* orthorhombic ZnAs(001) grown on tetragonal Zr3GeO8(101): r2SCAN+rVV10 separation work 0.92 J m-2, shortest interatomic distance across the interface 1.95 angstrom, interface dipole Δ 1.01 eV
* F as an interstitial at the interface of Ti(0001) on 4H-SiC(0001), 0.76×10¹⁴ per cm²: r²SCAN (remark: the contact is strongly strained; the reference site may not be converged; an idealized interface; this method failed its lab check on Si and Ge) segregation energy E_seg referenced to 4H-SiC bulk (negative = favors interface) -5.11 eV, segregation energy relative to bulk titanium -0.17 eV
* C2/m CuAl(001) on Fm-3m CsH(100): r2SCAN+rVV10 shortest interatomic distance across the interface 1.62 angstrom, interface dipole Δ 3.20 eV
* orthorhombic Ba2PdF6(100) with a cubic TiIr3(100) overlayer: r2SCAN+rVV10 with HSE06 band edges (remark: this method failed a lab check: a barrier's change between two metals on one substrate) Schottky barrier Φn 1.06 eV, Schottky barrier Φp 2.97 eV
* YPt2/ZnSe(110) interface: r2SCAN with HSE06 band edges (remark: this method failed its lab check) Schottky barrier Φn 0.80 eV, Schottky barrier Φp 1.50 eV
* tetragonal ScVO4(101) grown on tetragonal AlInP2(112) [zincblende (110)]: r2SCAN+rVV10 separation work 0.73 J m-2, shortest interatomic distance across the interface 1.85 angstrom, interface dipole Δ -1.10 eV
* NaCl(110) (rock salt structure) with a Ti(0001) overlayer: r2SCAN+rVV10 (remark: this method failed a lab check: a work of adhesion's change between two substrates) ideal work of separation (W_sep) 0.89 J m-2, work of adhesion (lesser of the work of separation and twice the metal surface energy) 0.89 J m-2, equilibrium contact angle 129 deg
* Ho/AlSb(001) interface: r²SCAN energy per unit interface area -1.92 J m-2
* Al-for-Si substitution at the TiSi2(010)/Si(001) interface, TiSi2 in the C54 phase, 1.35 x 10^14 cm^-2: HSE (remark: the contact is strongly strained; the reference site may not be converged; an idealized interface; the same calculation in r2SCAN failed its lab check) segregation energy relative to bulk silicon -1.85 eV, dopant segregation energy, C54 TiSi2 bulk to interface -0.93 eV, dopant partitioning energy, C54-TiSi2 relative to Si -0.92 eV
* cubic Cs2PtCl6(110) grown on antifluorite Na2Te(110): r2SCAN+rVV10 separation work 0.30 J m-2, shortest interatomic distance across the interface 2.97 angstrom, interface dipole Δ 0.82 eV
* orthorhombic SiS2(010) with an orthorhombic CuTe(001) overlayer: r2SCAN+rVV10 with HSE06 band edges (remark: this method failed a lab check: a barrier's change between two metals on one substrate) Schottky barrier Φn 1.56 eV, Schottky barrier Φp 2.31 eV
* tetragonal CdGeAs2(110) with a tetragonal Nb3Si2(100) overlayer: r2SCAN+rVV10 with HSE06 band edges (remark: this method failed a lab check: a barrier's change between two metals on one substrate) Schottky barrier Φn 0.20 eV, Schottky barrier Φp 0.25 eV
* (0001)-oriented Y3Si5 contact on (111)-oriented silicon, with antimony substituted for silicon at the interface, 1.3 x 10^14 cm^-2: r²SCAN (remark: the Fermi level reaches a band edge; a lone dopant may differ; an idealized interface; this method failed its lab check) change in electron barrier height upon doping -0.07 eV
* BaO-terminated BaSnO3(001) (cubic perovskite structure) with an Ir(001) overlayer: r2SCAN+rVV10 with HSE06 band edges (remark: the interface didn't stay intact) Schottky barrier Φn -0.26 eV
* Al0.625Ga0.375As0.0625Sb0.9375/Al0.4375Ga0.5625Sb on GaSb(001): HSE06 + spin-orbit coupling conduction band offset ΔEc (positive if lower in the first layer) -0.087 eV, valence band offset ΔEv (positive if lower in the second layer) -0.124 eV, calculated energy gap of the first layer 1.330 eV, calculated energy gap of the second layer 1.120 eV
* YPO4(100) (zircon structure) with an Ir(111) overlayer: r2SCAN+rVV10 with HSE06 band edges Schottky barrier Φn 4.18 eV